HSE06 predicts that an H-occupied O vacancy in amorphous In-Si oxide with In:Si = 5:1 (remark: a learned potential made the glass; not checked against measurements; leaves out levels buried in the valence band; some of its traps are shallow in r2SCAN, and may ionise in a larger cell) has a standard deviation among sites of the filled Kohn-Sham defect level, charge state -1 of 0.32 eV. rev-vdW-DF2 predicts that SiH3SiHSiH3 adsorbed on Si-terminated tetragonal MoSi2(112) precovered with 4.0 N(CH3)2 per nm² (in-plane cell area 1.24 nm²) has a Bader net charge Q_ads of -0.13 e, an adsorption-induced work function shift Δφ of 0.38 eV and a harmonic ν_max of the adsorbate of 2181 cm^-1. HSE06 on r2SCAN geometries predicts that copper interstitial at the Al-core 30-degree Shockley partial in aluminum arsenide (AlAs) (space group F-43m) (Burgers vector 1/6⟨112⟩, line along ⟨110⟩, glide plane (111), core structure: glide set, with its core atoms paired along the line, one defect per 16.1 Å of line) (remark: the same calculation in r2SCAN missed its lab check in Si; includes the potential of a charged line, which depends on the cell) has a defect–dislocation binding energy at E_F = E_V + 0.86 eV, positive for attraction of 0.44 eV and a defect–dislocation binding energy at E_F = E_V + 1.83 eV, positive for attraction of 0.44 eV. HISS predicts that As_Ga near the Al2O3/cation-terminated In0.5Ga0.5As(001) interface (bottom cation-terminated (001) In0.5Ga0.5As/Al2O3 interface #2, site 9.3 Å into In0.5Ga0.5As) (remark: one site in one model; the same calculation in HSE06 missed its lab check) has an ε(+2/+1) − E_VBM, In0.5Ga0.5As of 0.28 eV and an ε(+1/0) − E_VBM, In0.5Ga0.5As of 0.62 eV.